Computed values

When the reaction SiHCl3(g) → SiHCl2* + Cl* (dissociative adsorption) at two neighbouring atoms of a step's edge (bare Si and bare Si) on otherwise hydrogen-terminated Si(001) 2x1 surface with non-rebonded SB-type steps (4.73 nm² supercell) is calculated with HSE06-D3(BJ)//r2SCAN+rVV10 (remark: not checked against measurements), the adsorption energy before reaction, E(adsorbed) − E(separated) is -0.58 eV and the ΔE_rxn from the separated reactants to the product is -2.64 eV.